* BiMnS2Cl(201) surface [Pnma, orthorhombic]: r²SCAN (remark: perhaps lowered by a distortion) γ_surf 0.33 J m⁻²
* ordered In0.25Ga0.75N(31-3) surface [Cm, monoclinic]: r²SCAN γ_surf 1.68 J m⁻²
* Ta3O7F [Cmm2], (310) surface: r²SCAN γ_surf 0.85 J m⁻²
* CaGaN(110) surface [P4/nmm, tetragonal]: r²SCAN γ_surf 0.63 J m⁻²
* SrLa2WO7(110) surface [P21/c, monoclinic]: r²SCAN γ_surf 0.97 J m⁻²
* Zr2CuGe4(061) surface [Cmcm, orthorhombic]: r²SCAN γ_surf 1.37 J m⁻²
* CdGa4As4S [Cm], (010) surface: r²SCAN γ_surf 0.66 J m⁻²
* Tl8S3Cl2 [C2/m], (001) surface: r²SCAN+rVV10 γ_surf 0.30 J m⁻²
* Cu2CdGeTe3Se [Cm], (100) surface: r²SCAN+rVV10 (remark: may be polar) γ_surf 0.53 J m⁻²
* CuPt-ordered In0.5Ga0.5P(11-20) surface [R3m, rhombohedral]: r²SCAN+rVV10 γ_surf 0.85 J m⁻²
* Zr3O(11-26) surface [R-3c, rhombohedral]: PBEsol γ_surf 2.05 J m⁻²
* ScTe5(1-10) surface [P-1, triclinic]: r²SCAN γ_surf 0.09 J m⁻²